Computed values

[r²SCAN+rVV10] monoclinic HgZn2Te3 (space group Cc, no. 9), (010) slab: ionization potential = 5.3 eV
[r²SCAN+rVV10] monoclinic Mg3TeSe2 (space group Cc, no. 9), (010) slab: ionization potential = 6.3 eV
[DFT-r2SCAN] anhydrite-type NaClO4, (100) slab: ionization potential = 8.1 eV
[DFT-r2SCAN] MgPtO3 (space group R3c), (11-20) surface: ionization potential = 6.2 eV
[r²SCAN+rVV10] orthorhombic LiPbCl3 (space group Cmcm, no. 63), (130) slab: ionization potential = 6.9 eV
[DFT-r2SCAN] Ho3ScO6 (space group R-3), (21-34) surface (remark: 4f levels left out): ionization potential = 5.0 eV
[r²SCAN+U] orthorhombic NiSeO4 (space group Cmcm, no. 63), (112) slab: ionization potential = 8.0 eV
[DFT-r2SCAN] Al2TeS2 (space group I41md), (110) surface: ionization potential = 5.6 eV
[DFT-r2SCAN] trigonal LiMgAlH6 (space group P321, no. 150), (03-32) slab: ionization potential = 5.8 eV
[DFT-r2SCAN] elpasolite Rb2NaInF6, (100) slab: ionization potential = 7.1 eV
[r²SCAN+rVV10] triclinic CoSeO4·5H2O (space group P-1, no. 2), (011) slab: ionization potential = 5.4 eV
[DFT-r2SCAN] Sn5S6 (space group C2/m), (110) surface: ionization potential = 5.1 eV